{"formula": "gallium-doped tetragonal ZrO2 (space group P42/nmc) with Ga on 6.25% of its cation sites and compensating vacancies on 1.56% of its O sites", "case": "on a (111) polar-phase template at -2% epitaxial strain, in its own energetically favored orientation, one Zr30Ga2O63 quasirandom configuration", "xc": "r2SCAN", "remark": "the same calculation in r2SCAN+rVV10 missed its lab check; the tetragonal cell has distorted in this method", "energy relative to the antipolar Pbca film [meV per formula unit]": -32.3}